DFT results

monoclinic Cu<sub>3</sub>FeLu<sub>2</sub>O<sub>6</sub> (space group C2/m) (temperature: 300, grain: 50) was studied in Boltzmann equation in the hybrid HSE06, where its mean frequency-normalised phonon linewidth at 300 K from HSE06 Boltzmann transport equals 2.15 % and its wave-like tunneling fraction of κ<sub>L</sub> at 300 K from the Boltzmann transport equation with HSE06 equals 2.04 %.
NiPtO3 (space group R3c) (temperature: 300) was studied in Boltzmann equation in the hybrid HSE06, where its mean frequency-normalised phonon linewidth at 300 K from HSE06 Boltzmann transport equals 0.73 % and its wave-like tunneling fraction of κ<sub>L</sub> at 300 K from the Boltzmann transport equation with HSE06 equals 0.49 %.